crystal & symmetry & case & functional & remark & result \\
\hline
amorphous SiO2/amorphous InGaZnO4 heterostructure & - & In atom (bonded to 5 O at 2.04 to 2.37 Å; 2.9 Å from the defect's centre; 2.2 Å into the amorphous InGaZnO4 from the interface) at a Ga vacancy with added H (charge 0; 2.8 Å into the amorphous InGaZnO4 from the interface) in a stack & HSE06 & one small model of the interface; includes a wider rearrangement of the stack & q_In (IAO, ground state) 1.21 e \\
β-Ga2O3 & C2/m & Al_Ga–Li_Ga complex, charge 0, spin 1, on the Ga site with 4 O at a mean 1.84 Å and the Ga site with 6 O at a mean 2.00 Å, about C1 symmetry, nucleus: O with 3 Ga at 1.85 to 1.99 Å, 3.94 Å from the atom with the most spin & HSE06 & - & ¹⁷O A-tensor eigenvalue of smallest magnitude -4.39 MHz; intermediate-magnitude principal value of the ¹⁷O hyperfine tensor -4.51 MHz; largest-magnitude principal value of the ¹⁷O hyperfine tensor -37.7 MHz; A_iso^core(¹⁷O) 9.33 MHz \\